Computed values

Task: estimate the PET-OMAD-S (machine-learned potential) result for As₈PdPt₃ (No. 148).
Answer: Hill-averaged shear modulus GH 71.62 GPa, VRH Young's modulus 182.7 GPa, largest normal-mode wavenumber at the simulation cell's Brillouin-zone center 272.4 cm^-1, PtAs₂–PdAs₂ mixing energy (Pa-3 endmembers as reference) -0.933 meV/atom, Voigt-Reuss-Hill Poisson ratio ν_VRH 0.275 and isotropic aggregate VP 4.816 km/s

Q: What does GGA-PBEsol give for BeZnS2 (Pmn21)?
A: The Hill-averaged shear modulus GH is 47.17 GPa, the VRH Young's modulus is 119.7 GPa, the Voigt-Reuss-Hill Poisson ratio ν_VRH is 0.269, the isotropic aggregate VP is 6.552 km/s and the polycrystalline transverse sound velocity is 3.682 km/s.

Task: estimate the GGA-PBEsol result for Al₂B₂CaO₇ (No. 155).
Answer: Hill-averaged shear modulus GH 34.39 GPa, VRH Young's modulus 92.85 GPa, C11 191.8 GPa, C12 65.65 GPa and C13 61.78 GPa

Q: What does PET-OMAD-S (machine-learned potential) give for Sn2BO3Br (P321)?
A: The Hill-averaged shear modulus GH is 16.73 GPa, the VRH Young's modulus is 43.61 GPa, the C11 is 79.10 GPa, the C12 is 48.33 GPa, the C13 is 17.88 GPa and the C33 is 40.68 GPa.

Q: What does SevenNet-l3i5 (machine-learned potential) give for PdIrGe2 (Pmc21)?
A: The Hill-averaged shear modulus GH is 28.93 GPa, the VRH Young's modulus is 80.69 GPa, the Voigt-Reuss-Hill Poisson ratio ν_VRH is 0.394, the isotropic aggregate VP is 3.842 km/s, the polycrystalline transverse sound velocity is 1.604 km/s and the elastic Debye temperature θD is 212.7 K.

Task: estimate the GGA-PBEsol result for GaIn₄N₅ (No. 119).
Answer: Hill-averaged shear modulus GH 59.36 GPa, VRH Young's modulus 156.5 GPa, C11 242.5 GPa, C12 64.96 GPa, C13 121.8 GPa and C33 190.3 GPa

Task: estimate the PET-OMat-S (machine-learned potential) result for Cl₄CsNa₂Tl (No. 10).
Answer: Hill-averaged shear modulus GH 8.66 GPa, VRH Young's modulus 22.40 GPa, Voigt-Reuss-Hill Poisson ratio ν_VRH 0.293, isotropic aggregate VP 2.879 km/s, polycrystalline transverse sound velocity 1.557 km/s and elastic Debye temperature θD 165.6 K

Q: What does PET-OMat-S (machine-learned potential) give for Cr₈NbTa₃ (No. 115)?
A: The Hill-averaged shear modulus GH is 70.89 GPa, the VRH Young's modulus is 193.2 GPa, the largest normal-mode wavenumber at the simulation cell's Brillouin-zone center is 400.8 cm^-1, the TaCr₂–NbCr₂ mixing energy (Fd-3m endmembers as reference) is -0.858 meV/atom, the Voigt-Reuss-Hill Poisson ratio ν_VRH is 0.363 and the isotropic aggregate VP is 5.602 km/s.